First-principles data

Formula  Symmetry  Case  Theory  Result
LiAuGa2O4  P-3m1  -  DFT-r2SCAN  average volume per atom 10.4 Å3/atom
Fe₂MoO₆  P4₂/mnm  -  r²SCAN+U  bulk modulus K 206 GPa
LuRh₂Pb  Fm3̄m  -  DFT-PBEsol  net spin moment 0.00 μB/atom
Ca₄PtGe₃  Imm2  -  DFT-r2SCAN  average volume per atom 24.7 Å3/atom
Os₂Ir₅Al₈  Cmmm  -  DFT-r2SCAN  ΔEf -0.90 eV per atom
HfFe₂Si₂  I4/mmm  -  DFT-r2SCAN  average volume per atom 14.0 Å3/atom
Co₂BeZn  P4/mmm  without spin polarization  DFT-r2SCAN  average volume per atom 10.0 Å3/atom
RhIrP(1 0 0) surface  Fm3̄m  -  DFT-r2SCAN  vacuum work function 4.96 eV